YZrB4 [P6/mmm], 1 + 1 superlattice; r2SCAN meta-GGA (remark: doubtful: two programs disagree under PBEsol); phonon-limited resistivity along the c axis at 300 K: 11.21 μΩ cm
SnSc<sub>4</sub>N<sub>2</sub>Se [No. 187], fixed Sc<sub>4</sub>SnC<sub>2</sub>Se cell; r2SCAN meta-GGA (remark: doubtful); phonon-limited resistivity along the c axis at 300 K: 615.2 μΩ cm
GaZr<sub>4</sub>C<sub>2</sub>S [No. 187]; r2SCAN meta-GGA; phonon-limited resistivity along the c axis at 300 K: 53.09 μΩ cm; electron-phonon interaction constant lambda: 0.246; mean free path l<sub>e</sub> of conduction electrons at 300 K: 10.80 nm
AlB2-type ZrB2 [P6/mmm]; DFT (PBEsol) (remark: doubtful: two programs disagree under PBEsol); phonon-limited resistivity along the c axis at 300 K: 5.616 μΩ cm; vs expt.: resistivity 9.2 μΩ cm (298 K)
Cu<sub>3</sub>Nb [No. 123]; DFT (PBEsol) (remark: doubtful); phonon-limited resistivity along the c axis at 300 K: 30.30 μΩ cm
ScHfB<sub>4</sub> [No. 191], 1/1 superlattice; r2SCAN meta-GGA (remark: doubtful: two programs disagree under PBEsol); phonon-limited resistivity along the c axis at 300 K: 8.031 μΩ cm
GaPtSrBa [No. 160]; r2SCAN meta-GGA; phonon-limited resistivity along the c axis at 300 K: 102.9 μΩ cm; mean free path l<sub>e</sub> of conduction electrons at 300 K: 3.151 nm
Zr4N2SbS [P-6m2]; DFT (PBEsol) (remark: doubtful); phonon-limited resistivity along the c axis at 300 K: 39.75 μΩ cm
Y2NiIn [P4/mmm]; r2SCAN meta-GGA (remark: doubtful); phonon-limited resistivity along the c axis at 300 K: 30.77 μΩ cm
SnTi<sub>4</sub>C<sub>2</sub>Se [No. 187]; r2SCAN meta-GGA (remark: doubtful); phonon-limited resistivity along the c axis at 300 K: 72.13 μΩ cm
hafnium monosulfide [No. 194]; r2SCAN meta-GGA; phonon-limited resistivity along the c axis at 300 K: 29.56 μΩ cm; mean free path l<sub>e</sub> of conduction electrons at 300 K: 8.044 nm
T′-lanthanum copper oxide, +2% biaxial strain parallel to (001); r2SCAN meta-GGA (remark: doubtful); phonon-limited resistivity along the c axis at 300 K: 93990 μΩ cm
CaLuNi2As2 [P-3m1]; DFT (PBEsol) (remark: doubtful); phonon-limited resistivity along the c axis at 300 K: 269.6 μΩ cm